Calculated properties

cubic iridium in Fm-3m, decohesion at a (111) layer of scandium atoms substituting for iridium, Sc coverage 3.91 atoms nm⁻² or 1 per 4 primitive 1×1 cells, no net cell charge, cleavage through a 2.22 Å interlayer gap | r2SCAN (remark: this method missed its lab check) | change in relaxed work of separation per Sc atom (bulk-to-surface segregation energy, negative if embrittling): -0.28 eV | relative change in relaxed work of separation with respect to the pure crystal: -3.5 %